Computed values

When the gas-phase reaction InEt3 + H2O → InEt2(OH) + C2H6 is calculated with PBE0-D3(BJ) (remark: not checked against measurements), the 298 K reaction enthalpy is -74.8 kJ/mol and the entropy of reaction, ΔS_rxn (T = 298 K, P = 1 bar) is 2 J/(mol K).
We ran ωB97M(2)//PBE0-D3(BJ) on the gas-phase reaction Rh(Me-amd)(C2H4)2 + H2 → RhH(C2H4)2 + HMe-amd (Me-amd: N,N'-dimethylacetamidinato) (remark: not checked against measurements) and found that its 298 K reaction enthalpy is 112.0 kJ/mol.
When the gas-phase reaction Ti(CH3)2Cp2 → TiCp2 + C2H6 is calculated with RPBE//PBE0-D3(BJ) (remark: not checked against measurements), the ΔH_r(T = 298 K) is -14.4 kJ/mol.
When the gas-phase reaction WO2Br2 + H2 → WO2HBr + HBr is calculated with CCSD(T)//PBE0-D3(BJ) (remark: not checked against measurements), the 298 K reaction enthalpy is 123.3 kJ/mol.
When the gas-phase reaction Hf(NHEt)(NMe2)3 → Hf(NH2)(NMe2)3 + C2H4 is calculated with CCSD(T)//PBE0-D3(BJ) (remark: not checked against measurements), the 298 K reaction enthalpy is 63.3 kJ/mol.
We ran ωB97M-V//ωB97X-D3(BJ) on the gas-phase reaction HF + Si(OH)3(Si(OH)3) → SiH(OH)3 + SiF(OH)3 (second reactant: a molecular model of an oxygen vacancy, which is an Si-Si bond; surface modeled: silica) (remark: not checked against measurements) and found that its ΔH_r(T = 298 K) is -179.3 kJ/mol, its reaction free energy ΔG at 100 °C and 1 bar is -195.5 kJ/mol, its reaction free energy ΔG at 200 °C and 1 bar is -200.3 kJ/mol, its reaction free energy ΔG at 300 °C and 1 bar is -205.1 kJ/mol and its reaction free energy ΔG at 400 °C and 1 bar is -209.9 kJ/mol.
When the bimolecular gas-phase abstraction step H + SiH3Cl → SiH3 + HCl is calculated with ωB97M-V//ωB97X-D3(BJ), the ΔH_r(T = 298 K) is 30.4 kJ/mol, the reaction free energy ΔG at 100 °C and 1 bar is 16.1 kJ/mol, the reaction free energy ΔG at 200 °C and 1 bar is 12.4 kJ/mol, the reaction free energy ΔG at 300 °C and 1 bar is 8.9 kJ/mol and the reaction free energy ΔG at 400 °C and 1 bar is 5.6 kJ/mol.
When the gas-phase reaction cyclo[C(CH2)CHCHCHCH] → cyclo[C(CH2)CHCCHCH] + H is calculated with r2SCAN+rVV10//PBE0-D3(BJ) (remark: not checked against measurements), the ΔH_r(T = 298 K) is 463.8 kJ/mol.
We ran optB88-vdW//PBE0-D3(BJ) on the gas-phase reaction BH2OC(CF3)(CHC(CF3)(O)) → BOC(CF3)(CHC(CF3)(O)) + H2 (remark: not checked against measurements) and found that its ΔH_r(T = 298 K) is 201.0 kJ/mol.
We ran CCSD(T)//ωB97X-D3(BJ) on the gas-phase oxidative addition CuCl + H2O → CuH(OH)Cl (remark: the same calculation in ωB97M-V missed its lab check on transition metals' reaction enthalpies; a large T1 diagnostic; a species has a lower, rearranged form; a species is a high-lying triplet, not what would really form) and found that its ΔH_r(T = 298 K) is 252.8 kJ/mol.
We ran ωB97M-V//ωB97X-D3(BJ) on the gas-phase abstraction WH2Cp2 + H → WHCp2 + H2 (remark: this method missed its lab check on transition metals' reaction enthalpies; strong spin-orbit coupling is left out) and found that its ΔH_r(T = 298 K) is -128.4 kJ/mol, its reaction free energy ΔG at 100 °C and 1 bar is -138.0 kJ/mol, its reaction free energy ΔG at 200 °C and 1 bar is -140.4 kJ/mol, its reaction free energy ΔG at 300 °C and 1 bar is -142.8 kJ/mol and its reaction free energy ΔG at 400 °C and 1 bar is -145.1 kJ/mol.
When the gas-phase reaction AsH2(iBu) → AsH + isobutane is calculated with ωB97M-V//PBE0-D3(BJ) (remark: not checked against measurements), the 298 K reaction enthalpy is 117.7 kJ/mol, the Gibbs free energy change of the reaction at 298 K and 1 bar is 77 kJ/mol, the Gibbs free energy change of the reaction at 500 K and 1 bar is 49 kJ/mol and the Gibbs free energy change of the reaction at 700 K and 1 bar is 21 kJ/mol.
When the gas-phase oxidative addition Ru(C2H5)Cp(CO) + HCl → RuH(C2H5)CpCl(CO) is calculated with r2SCAN-D4//ωB97X-D3(BJ) (remark: the same calculation in ωB97M-V missed its lab check on transition metals' reaction enthalpies; a species has a lower, rearranged form), the ΔH_r(T = 298 K) is -54.1 kJ/mol.
When the gas-phase reaction Al(CH3CH(CH2)CH3)2(hfac) → Al(CH3CH(CH2)CH3)(CH3CHCH2)(hfac) + CH3 (hfac: hexafluoroacetylacetonate) is calculated with PBE0-D3(BJ) (remark: not checked against measurements), the ΔH_r(T = 298 K) is 259.9 kJ/mol and the ΔS_reaction (T = 298 K, P = 1 bar) is 177 J/(mol K).
When the gas-phase reaction AlH2Cl → AlHCl + H is calculated with r2SCAN+rVV10//PBE0-D3(BJ) (remark: not checked against measurements), the ΔH_r(T = 298 K) is 333.0 kJ/mol.
When the gas-phase reaction TiCp(OiPr)3 → TiCp(OH)(OiPr)2 + propene is calculated with PBE0-D3(BJ) (remark: not checked against measurements), the 298 K reaction enthalpy is 81.9 kJ/mol and the entropy of reaction, ΔS_rxn (T = 298 K, P = 1 bar) is 178 J/(mol K).
When the gas-phase reaction Te(NEt2)2 + H2O → Te(NEt2)(OH) + HNEt2 is calculated with ωB97M-V//PBE0-D3(BJ) (remark: not checked against measurements), the 298 K reaction enthalpy is -1.2 kJ/mol, the Gibbs free energy change of the reaction at 298 K and 1 bar is -13 kJ/mol, the Gibbs free energy change of the reaction at 500 K and 1 bar is -22 kJ/mol and the Gibbs free energy change of the reaction at 700 K and 1 bar is -31 kJ/mol.
We ran CCSD(T)//ωB97X-D3(BJ) on the homogeneous gas reaction in which RuOF4 and AlCl3 swap ligands to yield RuOClF3 and AlCl2F (remark: not checked against measurements) and found that its ΔH_r(T = 298 K) is -72.6 kJ/mol.
When the gas-phase reaction Si3H8 + H2O → SiH2(SiH3)(OH) + SiH4 is calculated with PBE0-D3(BJ) (remark: not checked against measurements), the 298 K reaction enthalpy is -53.9 kJ/mol and the entropy of reaction, ΔS_rxn (T = 298 K, P = 1 bar) is -7 J/(mol K).
When the gas-phase reaction MoCl5 + Si(NH2)4 → Mo(NH2)Cl4 + SiCl(NH2)3 (second reactant: a molecular model of an amino group; surface modeled: silicon nitride) is calculated with r2SCAN-D4//ωB97X-D3(BJ) (remark: not checked against measurements), the ΔH_r(T = 298 K) is -62.4 kJ/mol.
We ran ωB97M-V//PBE0-D3(BJ) on the gas-phase reaction Rh(allyl)(cod) + H2 → RhH(cod) + propene (cod: 1,5-cyclooctadiene) (remark: not checked against measurements) and found that its 298 K reaction enthalpy is 103.4 kJ/mol, its Gibbs free energy change of the reaction at 298 K and 1 bar is 82 kJ/mol, its Gibbs free energy change of the reaction at 500 K and 1 bar is 68 kJ/mol and its Gibbs free energy change of the reaction at 700 K and 1 bar is 56 kJ/mol.
When the gas-phase reaction VCp2 + NH3 → VCp(NH2) + CpH is calculated with CCSD(T)//PBE0-D3(BJ) (remark: not checked against measurements), the 298 K reaction enthalpy is 192.2 kJ/mol.
When the gas-phase reaction Sb(OtBu)3 + NH3 → Sb(NH2)(OtBu)2 + tBuOH is calculated with PBE0-D3(BJ) (remark: not checked against measurements), the 298 K reaction enthalpy is 33.4 kJ/mol and the entropy of reaction, ΔS_rxn (T = 298 K, P = 1 bar) is 41 J/(mol K).
We ran ωB97M(2)//PBE0-D3(BJ) on the gas-phase reaction ZrCl3(NEt2) → ZrCl3(NHEt) + C2H4 (remark: not checked against measurements) and found that its 298 K reaction enthalpy is 88.7 kJ/mol.
We ran r2SCAN-D4//ωB97X-D3(BJ) on the gas-phase protolysis Ru(C2H5)Cp(CO)2 + HI → Ru(C2H5)I(CO)2 + CpH (remark: the same calculation in ωB97M-V missed its lab check on transition metals' reaction enthalpies) and found that its ΔH_r(T = 298 K) is 69.7 kJ/mol.
When the gas-phase reaction NbH(NMe2)4 → Nb(NMe2)3 + HNMe2 is calculated with r2SCAN-D4//PBE0-D3(BJ) (remark: not checked against measurements), the 298 K reaction enthalpy is 171.2 kJ/mol.
We ran CCSD(T)//ωB97X-D3(BJ) on the homogeneous gas reaction in which MoOF4 and SiH2Cl2 swap ligands to yield MoOClF3 and SiH2ClF (remark: not checked against measurements) and found that its ΔH_r(T = 298 K) is -32.5 kJ/mol.
We ran PBE0-D3(BJ)//ωB97X-D3(BJ) on the homogeneous gas reaction in which SnCl4 and Al(C2H5)3 swap ligands to yield Sn(C2H5)Cl3 and Al(C2H5)2Cl (remark: not checked against measurements) and found that its ΔH_r(T = 298 K) is -118.8 kJ/mol.
We ran ωB97M-V//ωB97X-D3(BJ) on the formation of IrH(CH2CHCH2)(NH2)(CO)3 from Ir(CH2CHCH2)(CO)3 and NH3 by gas-phase oxidative addition (remark: this method missed its lab check on transition metals' reaction enthalpies) and found that its ΔH_r(T = 298 K) is 93.7 kJ/mol, its reaction free energy ΔG at 100 °C and 1 bar is 146.4 kJ/mol, its reaction free energy ΔG at 200 °C and 1 bar is 160.6 kJ/mol, its reaction free energy ΔG at 300 °C and 1 bar is 174.7 kJ/mol and its reaction free energy ΔG at 400 °C and 1 bar is 188.5 kJ/mol.
When the gas-phase protolysis Co(acac)2 + HCl → Co(acac)Cl + Hacac (Hacac: acetylacetone (enol), acac: acetylacetonate) is calculated with PW6B95-D3(BJ)//ωB97X-D3(BJ) (remark: the same calculation in ωB97M-V missed its lab check on transition metals' reaction enthalpies), the ΔH_r(T = 298 K) is 34.6 kJ/mol.
We ran CCSD(T)//PBE0-D3(BJ) on the gas-phase reaction Se(OiPr)2 + NH3 → Se(NH2)(OiPr) + iPrOH (remark: not checked against measurements) and found that its 298 K reaction enthalpy is 1.7 kJ/mol.
When the gas-phase reaction SeF2 + NH3 → SeF(NH2) + HF is calculated with CCSD(T)//PBE0-D3(BJ) (remark: not checked against measurements), the 298 K reaction enthalpy is -58.4 kJ/mol.